First-principles data

monolayer HfS₂ on monolayer GaS (parallel, AbbA CaB stacking), registry given bottom first, anions in caps, strained to a shared lattice constant a by optB86b-vdW (remark: not checked against measurements) -> electrostatic potential step (vacuum above minus below) 33.7 mV, interlayer shear mode of rigid layers 13.0 cm-1, interlayer breathing mode of rigid layers 30.4 cm-1
interstitial hydrogen in amorphous indium gallium zinc oxide (In:Ga:Zn = 2:2:1) by HSE06 (remark: a learned potential made the glass; the activation energy is too high, to judge by measurements) -> standard deviation over samples of the long-range migration barrier from the deepest site (charge +1) 0.11 eV
amorphous SiO₂ with a methylated surface, used as a model of SiOCH, having 2.8 Si-CH₃ and 1.4 OH per square nanometer, reaction O-H* + Hf(MeCp)2Me2 → O-Hf(MeCp)2Me* + CH4 (Hf(MeCp)2Me2 = dimethylbis(methylcyclopentadienyl)hafnium), 1.45 nm² periodic slab, gas held at 10 Pa by transition-state theory on optB88-vdW//r2SCAN+rVV10 (remark: not checked against measurements; one patch of a glass that a learned potential made; the slab may have a lower form) -> Arrhenius activation energy of desorption of the gaseous product (250 °C) 0.11 eV, log10 of the rate constant of desorption of the gaseous product in s⁻¹ (250 °C) 11.9
clean NiSi(010) slab (Miller indices referred to the Pnma cell with b shortest), reacted MoOCl4 (split into Cl3MoO (on Ni and Si) and Cl (on Si)), at a coverage of 0.89/nm² by r2SCAN on r2SCAN+rVV10 geometries (remark: the thin slab distorts; the surface is metastable, as it has a lower form; other products may be lower) -> work function with the adsorbate 5.42 eV
Σ89 (850)[001] symmetric tilt grain boundary in fcc Rh by RPBE (remark: the same calculation in r2SCAN missed its lab check) -> grain boundary energy 1.443 J/m²
wurtzite GaN (space group P63mc), interstitial W, charge +3, spin 1/2, about Cs symmetry, nucleus: W with 5 N at 1.97 to 2.49 Å and 1 Ga at 2.40 Å, part of the defect and with the most spin by PBEsol on HSE06 geometries (remark: transition-metal guests' couplings missed their lab check; the orbital term is left out, and may be large; the isotropic part lacks core polarization) -> axial ¹⁸³W hyperfine coupling b (A∥ = a + 2b) -28.5 MHz
bare Mo(110), inhibitor layer of CF3C2H4SH (bound by CF3C2H4SH → C3H4SF3* + ½ H2), 1.54 nm² cell, 0.7 molecules per nm² by r2SCAN+rVV10 (remark: its electronic state is in doubt) -> mean length of the S-Mo bonds to the surface 2.44 Å, mean Bader charge of a molecule's largest adsorbed fragment -0.67 e, change in the cell's dipole moment from the uninhibited surface (positive if its positive end points outward) 0.39 e Å
gas-phase reaction GeMe4 + HF → GeMe3F + CH4 by transition-state theory on ωB97M-V//PBE0-D3(BJ) (remark: not checked against measurements; the barrier from the reactants' complex may be much higher) -> log10 of the rate per molecule in s⁻¹ under 100 Pa of the co-reactant (200 °C) -12.4, log10 of the rate per molecule in s⁻¹ under 100 Pa of the co-reactant (300 °C) -9.7, log10 of the rate per molecule in s⁻¹ under 100 Pa of the co-reactant (400 °C) -7.7
pristine Cu(111) after an uptake of 1.5 F atoms nm⁻², recoil ejection of CuF from the surface, kick along the outward normal to the group CuF as a whole with ligands that it shared with its neighbours, which has 9 Cu-Cu and 2 F-Cu bonds to the surface and whose Cu lies 1.40 Å below the highest atom, 0.66 nm² cell at 0 K by RPBE on r2SCAN geometries (remark: the same calculation in r2SCAN missed its lab check on differences between elements' cohesive energies) -> frozen-atom removal energy (to take neutral CuF far away with every atom frozen) 3.59 eV
gaseous CuI, name: copper monoiodide by PBE0-D3(BJ)//ωB97X-D3(BJ) (remark: includes a large, rough spin-orbit shift) -> vertical ionization energy 8.80 eV
LaCuSb2 (space group P4/nmm), r2SCAN structure by r2SCAN + SOC + Boltzmann transport with a constant relaxation time (remark: the same calculation in r2SCAN missed its lab check on Hall coefficients for a constant mean free path; without dispersion, so weakly bound layers or chains may lie too far apart; the mean Hall coefficient's sign depends on the scattering that is assumed; so anisotropic that a polycrystal's value can lie far from the mean) -> ordinary weak-field Hall coefficient at 295 K (negative if electron-like) (field along a) -7.80 ×10⁻¹⁰ m³/C, ordinary weak-field Hall coefficient at 295 K (negative if electron-like) (field along c) 0.905 ×10⁻¹⁰ m³/C, ordinary weak-field Hall coefficient at 295 K (negative if electron-like) (averaged over directions) -4.90 ×10⁻¹⁰ m³/C
loss of CO from MoCl₂(CO)₂ to give MoCl₂(CO) in the gas phase by CCSD(T)//ωB97X-D3(BJ) (remark: not checked against measurements; a ground state's spin is unsure) -> bond dissociation energy at 0 K 1.70 eV
gas-phase reaction Mn(triaz)2 → Mn(triaz) + triaz, triaz: 1,3-diisopropyltriazenido by ωB97M(2)//PBE0-D3(BJ) (remark: not checked against measurements) -> bond dissociation enthalpy at 298 K 385.8 kJ/mol
isolated neutral Mn–Ta diatomic system, lowest electronic state found, head-on collision, vs. center-of-mass energy by scalar-relativistic CCSD(T) (remark: not checked against measurements) -> distance of closest approach (at 300 eV) 0.834 Å, distance of closest approach (at 1000 eV) 0.631 Å, distance of closest approach (at 3000 eV) 0.4562 Å
the aqueous cleavage of the Si-O bond of Si(OH)2F-OSi(OH)3 (a cluster model of SiO2) by F⁻, 3 further explicit waters, etchant at 1 mol/L, associative path by r2SCAN-D4/SMD//B3LYP-D4 (remark: this method missed its lab check) -> Gibbs energy barrier at 25 °C (largest rise from the reactants or any minimum reached first) 61.0 kJ/mol, log10 of the Eyring rate per bond in s⁻¹ (25 °C, 1 mol/L of etchant) 2.1
a 4-atom Mo cluster on bare AlN(10-10), unreacted with the surface by r2SCAN+rVV10 (remark: this method missed its lab check; the flat form isn't level) -> energy of the heaped or upright form less the flat-lying form 0.78 eV
amorphous indium gallium zinc oxide with an atomic ratio of In:Ga:Zn = 4:2:3, O atom (neighbours Ga at 1.89 Å (which has 4 O), Ga at 2.11 Å (5 O), In at 2.16 Å (5 O), Zn at 2.17 Å (4 O); 1.68 Å from the defect) at an O vacancy (charge +2; the missing O was bonded to 1 In, 1 Ga and 1 Zn; nearest metals Zn at 2.0 Å, Ga at 2.5 Å, In at 2.5 Å, Zn at 3.2 Å and Ga at 3.6 Å) by LAK on r2SCAN geometries (remark: such values missed their lab check; a learned potential made the glass) -> quadrupole coupling C_Q of ¹⁷O 2.58 MHz, field-gradient asymmetry η 0.49
bare RuAl (110) substrate, surface Al atom (bonded to 6 Ru and 3 Al, and to C of the adsorbate; level with the adsorbate-free surface's top heavy atom) beside reacted CF (split into C (on Al and Ru) and F (on Al and Ru)), at a coverage of 1.00/nm² by RPBE ΔSCF on r2SCAN+rVV10 geometries (remark: its lab check passed, but had no case like this; other products may be lower) -> core-level Al 2p3/2 binding-energy shift (relative to the substrate's own line) 0.51 eV
amorphous InGaZnO4 of low density (4.75 g/cm³), O atom (neighbours Zn at 1.98 Å (which has 4 O), In at 2.10 Å (4 O), Zn at 2.11 Å (4 O), In at 2.17 Å (5 O); 2.49 Å from the defect) at an O vacancy (charge +2; the missing O was bonded to 1 In, 1 Ga and 1 Zn; nearest metals Ga at 2.1 Å, In at 2.5 Å, Zn at 2.5 Å, In at 3.3 Å and Ga at 3.4 Å) by HSE06 on r2SCAN geometries (remark: such values missed their lab check; a learned potential made the glass) -> quadrupole coupling C_Q of ¹⁷O -2.74 MHz, field-gradient asymmetry η 0.89
amorphous indium gallium zinc oxide with an atomic ratio of In:Ga:Zn = 10:1:1, In atom (bonded to 6 O; 2.75 Å from the defect) at interstitial H (charge +1; as a hydroxyl; nearest metals In at 2.5 Å, In at 2.7 Å, Ga at 2.7 Å, In at 2.8 Å and In at 2.9 Å) by r2SCAN (remark: such values missed their lab check, which had only other elements; a learned potential made the glass; includes a lasting rearrangement of the glass) -> quadrupole coupling C_Q of ¹¹⁵In 187 MHz, field-gradient asymmetry η 0.49
the gas-phase silylation MoF5 + Si2H6 → Mo(SiH3)F4 + SiH3F by transition-state theory with Eckart tunneling on PBE0-D3(BJ)//ωB97X-D3(BJ) (remark: not checked against measurements; part of the path wasn't followed, so the barrier may be higher) -> log10 of the rate constant in cm³ molecule⁻¹ s⁻¹ (100 °C, high-pressure limit) -19.5, log10 of the rate constant in cm³ molecule⁻¹ s⁻¹ (200 °C, high-pressure limit) -18.6, log10 of the rate constant in cm³ molecule⁻¹ s⁻¹ (300 °C, high-pressure limit) -18.0, log10 of the rate constant in cm³ molecule⁻¹ s⁻¹ (400 °C, high-pressure limit) -17.5
diamond cubic elemental silicon, Sn-vacancy complex (Vac_Si–Sn_Si), charge 0, spin 1, about D3d symmetry, nucleus: Si with 4 Si at 2.36 to 2.39 Å, 3.92 Å from the atom with the most spin, mean of 6 alike by DD-PBE0 on HSE06 geometries (remark: the ground state is unsure) -> net spin on the atom (in its Voronoi cell) 0.013 electrons
gas-phase reaction IrCp(C2Me2)(CO) → IrCp(CO) + butyne, C2Me2: 2-butyne, butyne: 2-butyne by a collision-limit estimate on PBE0-D3(BJ) (remark: not checked against measurements; a ground state's spin is unsure) -> log10 of an upper bound on the high-pressure rate constant in s⁻¹ (200 °C) -7.2, log10 of an upper bound on the high-pressure rate constant in s⁻¹ (300 °C) -2.5, log10 of an upper bound on the high-pressure rate constant in s⁻¹ (400 °C) 0.7
V_O near the a-HfO₂/a-In₃GaZn₂O₈ interface, 1.2 Å into the amorphous HfO2 from interface 2, total charge 0, reaction: the O vacancy + H2 → 2 H on its cations by r2SCAN+rVV10 (remark: one path at one site in one model; an end point may not be fully relaxed; may include a change elsewhere in the stack; not checked against measurements) -> energy of the final state relative to the neutral site alone and H2 in the gas -0.37 eV